According to r2SCAN, F interstitial defect in amorphous InGaZnO4, cooling rate = 270 K/ps (charge -1, as a fluoride ion, with F bonded to Zn at 2.04 Å, In at 2.15 Å) (remark: a learned potential made the glass) has a highest harmonic wavenumber of the defect with the host atoms frozen of 373 cm^-1 and a Bader effective charge of that F of -0.79 e.

According to r2SCAN, N on O's site in amorphous In-Ga-Zn oxide (In:Ga:Zn = 1:4:1) (charge -1, as a nitride ion, with N bonded to Zn at 1.91 Å, Zn at 1.91 Å, Ga at 1.94 Å, In at 2.11 Å) (remark: a learned potential made the glass) has a highest harmonic wavenumber of the defect with the host atoms frozen of 693 cm^-1 and a Bader effective charge of that N of -1.55 e.

At the r2SCAN level, one F atom replacing one O atom in amorphous In-Ga-Zn oxide (In:Ga:Zn atomic ratio 3:2:1) (charge -1, as a fluoride ion, with two electrons trapped near it, with F bonded to Zn at 2.09 Å, Ga at 2.14 Å, In at 2.16 Å) (remark: a learned potential made the glass; in a larger cell the conduction band may take its electrons) shows a highest harmonic wavenumber of the defect with the host atoms frozen of 389 cm^-1 and a Bader effective charge of that F of -0.80 e.

At the r2SCAN level, one F atom replacing one O atom in amorphous In-Ga-Zn oxide (In:Ga:Zn atomic ratio 4:2:3) (charge +1, as a fluoride ion, with F bonded to Ga at 1.87 Å, Zn at 2.16 Å, In at 2.29 Å) (remark: a learned potential made the glass) shows a highest harmonic wavenumber of the defect with the host atoms frozen of 450 cm^-1 and a Bader effective charge of that F of -0.79 e.

According to r2SCAN, F_O in amorphous Ga-Zn oxide (Ga:Zn = 2:1) (charge -1, as a fluoride ion, with two electrons trapped near it, with F bonded to Ga at 1.81 Å) (remark: a learned potential made the glass; the ion has left its site, so it's more like an interstitial near a neutral vacancy) has a highest harmonic wavenumber of the defect with the host atoms frozen of 500 cm^-1 and a Bader effective charge of that F of -0.77 e.

At the r2SCAN level, N_O in amorphous Ga-Zn oxide (Ga:Zn = 1:5) (charge -1, as a nitride ion, with N bonded to Ga at 1.88 Å, Zn at 1.92 Å, Zn at 1.96 Å, Zn at 1.97 Å) (remark: a learned potential made the glass) shows a highest harmonic wavenumber of the defect with the host atoms frozen of 741 cm^-1 and a Bader effective charge of that N of -1.56 e.

According to r2SCAN, absorbed moisture (a single H2O, molecular or as two -OH groups) in amorphous indium-gallium-zinc oxide with a metal atom ratio of 2:1:1 (charge 0, as two hydroxyls, with O bonded to In at 2.15 Å, In at 2.18 Å, In at 2.45 Å, and O bonded to Zn at 1.95 Å, In at 2.11 Å) (remark: a learned potential made the glass) has a highest harmonic wavenumber of the defect with the host atoms frozen of 3699 cm^-1 and an average Bader charge of those O atoms of -1.27 e.

At the r2SCAN level, the fluorine-on-oxygen substitutional defect in Ga2O3 (amorphous) (charge +1, as a fluoride ion, with F bonded to Ga at 2.06 Å, Ga at 2.13 Å, Ga at 2.16 Å) (remark: a learned potential made the glass) shows a highest harmonic wavenumber of the defect with the host atoms frozen of 305 cm^-1 and a Bader effective charge of that F of -0.79 e.

According to r2SCAN, interstitial F in non-crystalline In-Ga oxide of metal ratio In:Ga = 3:1 (charge -1, as a fluoride ion, with F bonded to In at 2.13 Å, In at 2.22 Å, Ga at 2.33 Å) (remark: a learned potential made the glass) has a highest harmonic wavenumber of the defect with the host atoms frozen of 449 cm^-1 and a Bader effective charge of that F of -0.80 e.

At the r2SCAN level, one added water molecule (whole or as two hydroxyls) in amorphous In-Ga-Zn oxide (In:Ga:Zn = 2:1:2) (charge 0, as a whole molecule, with O bonded to Zn at 2.07 Å) (remark: a learned potential made the glass) shows a highest harmonic wavenumber of the defect with the host atoms frozen of 3586 cm^-1 and a Bader effective charge of that O of -1.25 e.

According to r2SCAN, O_i in a-In-Ga-Zn-O (In:Ga:Zn = 3:1:2) (charge -2, as an oxide ion, with O bonded to Zn at 1.86 Å, Zn at 1.89 Å, Zn at 1.90 Å) (remark: a learned potential made the glass) has a highest harmonic wavenumber of the defect with the host atoms frozen of 608 cm^-1 and a Bader effective charge of that O of -1.25 e.

According to r2SCAN, one F atom replacing one O atom in amorphous In-Ga-Zn oxide (In:Ga:Zn atomic ratio 3:1:1) (charge -1, as a fluoride ion, with two electrons trapped near it, with F bonded to Zn at 2.01 Å, In at 2.32 Å) (remark: a learned potential made the glass; in a larger cell the conduction band may take its electrons) has a highest harmonic wavenumber of the defect with the host atoms frozen of 395 cm^-1 and a Bader effective charge of that F of -0.81 e.

According to r2SCAN, F on O's site in amorphous Ga-Zn oxide (Ga:Zn = 5:1) (charge +1, as a fluoride ion, with F bonded to Ga at 2.10 Å, Zn at 2.11 Å, Ga at 2.13 Å, Zn at 2.41 Å) (remark: a learned potential made the glass) has a highest harmonic wavenumber of the defect with the host atoms frozen of 389 cm^-1 and a Bader effective charge of that F of -0.81 e.

At the r2SCAN level, interstitial O in non-crystalline In-Ga oxide of metal ratio In:Ga = 1:5 (charge -2, as an oxide ion, with O bonded to Ga at 1.86 Å, Ga at 1.92 Å, Ga at 2.02 Å) (remark: a learned potential made the glass) shows a highest harmonic wavenumber of the defect with the host atoms frozen of 606 cm^-1 and a Bader effective charge of that O of -1.32 e.

At the r2SCAN level, interstitial O in amorphous In-Ga-Zn oxide (In:Ga:Zn = 2:1:3) (charge -2, as an oxide ion, with O bonded to Ga at 1.93 Å, Zn at 2.01 Å, Ga at 2.09 Å, In at 2.20 Å) (remark: a learned potential made the glass) shows a highest harmonic wavenumber of the defect with the host atoms frozen of 548 cm^-1 and a Bader effective charge of that O of -1.32 e.

According to r2SCAN, F_O in amorphous In-Ga oxide (In:Ga = 1:2) (charge +1, as a fluoride ion, with F bonded to Ga at 1.98 Å, Ga at 2.01 Å, Ga at 2.32 Å) (remark: a learned potential made the glass) has a highest harmonic wavenumber of the defect with the host atoms frozen of 386 cm^-1 and a Bader effective charge of that F of -0.80 e.

At the r2SCAN level, Cl_O in amorphous In-Zn oxide (In:Zn = 2:1) (charge +1, as a chloride ion, with Cl bonded to In at 2.53 Å, In at 2.57 Å, In at 2.88 Å) (remark: a learned potential made the glass) shows a highest harmonic wavenumber of the defect with the host atoms frozen of 297 cm^-1 and a Bader effective charge of that Cl of -0.68 e.

According to r2SCAN, interstitial O in amorphous In-Ga oxide (In:Ga = 1:1) (charge -2, as an oxide ion, with O bonded to Ga at 1.84 Å, Ga at 1.88 Å, In at 2.37 Å) (remark: a learned potential made the glass) has a highest harmonic wavenumber of the defect with the host atoms frozen of 654 cm^-1 and a Bader effective charge of that O of -1.30 e.

At the r2SCAN level, F_O in amorphous In-Zn oxide (In:Zn = 1:3) (charge +1, as a fluoride ion, with F bonded to In at 2.19 Å, Zn at 2.33 Å, Zn at 2.37 Å, In at 2.53 Å) (remark: a learned potential made the glass) shows a highest harmonic wavenumber of the defect with the host atoms frozen of 329 cm^-1 and a Bader effective charge of that F of -0.81 e.

At the r2SCAN level, one added water molecule (whole or as two hydroxyls) in amorphous In-Ga-Zn oxide (In:Ga:Zn = 1:1:4) (charge 0, as two hydroxyls, with O bonded to Zn at 2.06 Å, Zn at 2.14 Å, In at 2.20 Å, and O bonded to Zn at 2.06 Å, In at 2.20 Å) (remark: a learned potential made the glass) shows a highest harmonic wavenumber of the defect with the host atoms frozen of 3736 cm^-1 and an average Bader charge of those O atoms of -1.27 e.

According to r2SCAN, one F atom replacing one O atom in amorphous In-Ga-Zn oxide (In:Ga:Zn atomic ratio 10:1:1) (charge +1, as a fluoride ion, with F bonded to In at 2.15 Å, In at 2.26 Å, In at 2.49 Å) (remark: a learned potential made the glass) has a highest harmonic wavenumber of the defect with the host atoms frozen of 372 cm^-1 and a Bader effective charge of that F of -0.80 e.

According to r2SCAN, F_i in a-In-Ga-Zn-O (In:Ga:Zn = 5:1:6) (charge -1, as a fluoride ion, with F bonded to Ga at 2.02 Å, In at 2.32 Å, Zn at 2.46 Å) (remark: a learned potential made the glass) has a highest harmonic wavenumber of the defect with the host atoms frozen of 305 cm^-1 and a Bader effective charge of that F of -0.81 e.

According to r2SCAN, one F atom replacing one O atom in amorphous In-Ga-Zn oxide (In:Ga:Zn atomic ratio 1:2:1) (charge +1, as a fluoride ion, with F bonded to Ga at 1.90 Å, In at 2.40 Å) (remark: a learned potential made the glass) has a highest harmonic wavenumber of the defect with the host atoms frozen of 407 cm^-1 and a Bader effective charge of that F of -0.80 e.

According to r2SCAN, F_O in amorphous In-Zn oxide (In:Zn = 1:5) (charge -1, as a fluoride ion, with two electrons trapped near it, with F bonded to Zn at 2.04 Å, In at 2.21 Å, In at 2.54 Å) (remark: a learned potential made the glass; in a larger cell the conduction band may take its electrons) has a highest harmonic wavenumber of the defect with the host atoms frozen of 363 cm^-1 and a Bader effective charge of that F of -0.82 e.